crystal	space group	case	functional	remark	result	experiment
NiMn	R-3m	-	GGA-PBEsol	doubtful	density 9.108 g/cm^3; avg. NN distance rNN 2.429 Å; unit-cell edge length a 2.429 Å; c-axis lattice parameter 12.16 Å; average of the 12 shortest interatomic distances from the Mn site 2.447 Å	-
sodium niobate	R3m, #160	-	r²SCAN	-	density 4.380 g/cm^3; unit-cell edge length a 5.583 Å; c-axis lattice parameter 6.905 Å; average of the 12 shortest interatomic distances from the Na site 2.813 Å	NaNbO3 (orthorhombic, Pbcm): density 4.55 g/cm³
Lu2ZnS4	Fd-3m, #227	-	GGA-PBEsol	-	density 5.922 g/cm^3; avg. NN distance rNN 2.441 Å; unit-cell edge length a 10.68 Å; average of the 4 shortest interatomic distances from the Zn site 2.360 Å	-
rock-salt zirconium carbide	Fm-3m, #225	-	GGA-PBEsol	-	density 6.725 g/cm^3; avg. NN distance rNN 2.336 Å; unit-cell edge length a 4.672 Å; average of the 6 shortest interatomic distances from the Zr site 2.336 Å	density 6.63 g/cm³ (NaCl type, theoretical density), a = 4.685 Å
MgCd2TeO6	Fm-3m	-	r²SCAN	-	density 6.728 g/cm^3; avg. NN distance rNN 2.071 Å; unit-cell edge length a 7.757 Å; average of the 12 shortest interatomic distances from the Cd site 2.743 Å	-
Mg2Ni2Sn	P4/mbm, #127	-	GGA-PBE	-	density 5.583 g/cm^3; avg. NN distance rNN 2.590 Å; unit-cell edge length a 6.569 Å; c-axis lattice parameter 3.925 Å; average of the 6 shortest interatomic distances from the Mg site 2.754 Å	-
indium monoselenide	I4/mcm, #140	-	GGA-PBEsol	-	density 6.078 g/cm^3; avg. NN distance rNN 2.807 Å; unit-cell edge length a 7.933 Å; c-axis lattice parameter 6.730 Å; average of the 2 shortest interatomic distances from the Se site 2.621 Å	InSe (rhombohedral, R3m): density 5.59 g/cm³
MoRu3	Pm-3m, #221	-	GGA-PBEsol	-	density 11.99 g/cm^3; avg. NN distance rNN 2.693 Å; unit-cell edge length a 3.809 Å; average of the 12 shortest interatomic distances from the Mo site 2.693 Å	-
In3Al2P2Sb3	Imm2, #44	-	GGA-PBE	-	density 4.620 g/cm^3; avg. NN distance rNN 2.633 Å; unit-cell edge length a 4.358 Å; b-axis length 4.389 Å; c-axis lattice parameter 31.04 Å; average of the 4 shortest interatomic distances from the P site 2.591 Å	-
HfZr3O8	Cmmm, #65	-	GGA-PBEsol	-	density 6.346 g/cm^3; avg. NN distance rNN 2.089 Å; unit-cell edge length a 6.849 Å; b-axis length 6.855 Å; c-axis lattice parameter 6.467 Å; average of the 6 shortest interatomic distances from the Zr site 2.098 Å	-
SnGeP2	I-42d, #122	-	GGA-PBEsol	-	density 4.872 g/cm^3; avg. NN distance rNN 2.447 Å; unit-cell edge length a 6.618 Å; c-axis lattice parameter 7.884 Å; average of the 2 shortest interatomic distances from the P site 2.343 Å	-
GeSn2C3	P3m1, #156	-	rev-vdW-DF2	-	density 6.479 g/cm^3; avg. NN distance rNN 1.988 Å; unit-cell edge length a 3.029 Å; c-axis lattice parameter 11.16 Å; average distance from the Sn site to its first coordination shell 2.266 Å	-
cubic cesium silver antimony bromide	-	-1% isotropic strain within the (001) plane	r²SCAN	-	density 4.625 g/cm^3; avg. NN distance rNN 3.012 Å; distance from silver to the closest atom in its first coordination shell 2.772 Å; longest Ag bond length in the first coordination shell 2.856 Å; strain perpendicular to the (001) plane 0.801 %	-
SrCd2Ge2	I4/mmm, #139	-	r²SCAN	-	density 6.342 g/cm^3; avg. NN distance rNN 2.822 Å; unit-cell edge length a 4.545 Å; c-axis lattice parameter 11.60 Å; average of the 4 shortest interatomic distances from the Cd site 2.800 Å	density 6.28 g/cm³ (ThCr2Si2 type, X-ray density, X-ray diffraction), a = 4.56, c = 11.63 Å (ThCr2Si2 type, X-ray diffraction)
face-centered cubic ruthenium	-	-	GGA-PBE	-	density 12.16 g/cm^3; avg. NN distance rNN 2.693 Å; unit-cell edge length a 3.808 Å; average of the 12 shortest interatomic distances from the Ru site 2.693 Å	Ru (hcp, P63/mmc): density 12.3 g/cm³ (293 K)
Sc2O3	Pbcn	-	r²SCAN	-	density 4.019 g/cm^3; avg. NN distance rNN 2.073 Å; unit-cell edge length a 7.758 Å; b-axis length 5.346 Å; c-axis lattice parameter 5.496 Å; average of the 6 shortest interatomic distances from the Sc site 2.140 Å	Sc2O3 (Ia-3): density 3.86 g/cm³ (calculated theoretical (pore-free) density)
cubic perovskite barium titanate	-	starting from the Pm-3m structure	GGA-PBEsol	-	density 6.181 g/cm^3; avg. NN distance rNN 2.150 Å; unit-cell edge length a 3.972 Å; shortest Ti–X distance (X any atom) 1.986 Å	density 6.017 g/cm³ (cubic, above 393 K), a = 4 Å (cubic perovskite)
Sn2CGe	R3m, #160	-	GGA-PBE	-	density 5.880 g/cm^3; avg. NN distance rNN 2.344 Å; unit-cell edge length a 3.961 Å; c-axis lattice parameter 20.08 Å; average distance from the Sn site to its first coordination shell 2.331 Å	-
HfZr2N3	P21/m, #11	-	GGA-PBE	-	density 9.326 g/cm^3; avg. NN distance rNN 2.265 Å; unit-cell edge length a 5.613 Å; b-axis length 3.226 Å; c-axis lattice parameter 7.923 Å; β angle of the conventional unit cell 90.12 degrees	-
Cs2TlBiBr6	Fm-3m	-0.8% biaxial strain in the (001) plane	GGA-PBE	-	density 4.409 g/cm^3; avg. NN distance rNN 3.171 Å; distance from bromine to the closest atom in its first coordination shell 2.866 Å; longest Br bond length in the first coordination shell 3.181 Å; strain perpendicular to the (001) plane 0.229 %	-
Ba2SrIrO6	Fm-3m	-2% uniaxial strain along [001]	GGA-PBEsol	not the ground state	density 7.060 g/cm^3; avg. NN distance rNN 2.169 Å; distance from strontium to the closest atom in its first coordination shell 2.276 Å; longest Sr bond length in the first coordination shell 2.350 Å; mean lateral strain ε_lat 0.523 %	-
Li2TaAsO6	R-3, #148	-	GGA-PBEsol	-	density 6.361 g/cm^3; avg. NN distance rNN 1.873 Å; unit-cell edge length a 5.003 Å; c-axis lattice parameter 13.21 Å; average of the 6 shortest interatomic distances from the As site 1.834 Å	-
Co2Al13Cd	Amm2	-	GGA-PBE	-	density 3.755 g/cm^3; avg. NN distance rNN 2.574 Å; unit-cell edge length a 8.954 Å; b-axis length 5.356 Å; c-axis lattice parameter 10.71 Å; average of the 12 shortest interatomic distances from the Cd site 2.933 Å	-
Hf2CrN3	P-3m1	-	GGA-PBE	-	density 11.58 g/cm^3; avg. NN distance rNN 2.195 Å; unit-cell edge length a 3.153 Å; c-axis lattice parameter 15.02 Å; average of the 6 shortest interatomic distances from the Cr site 2.141 Å	-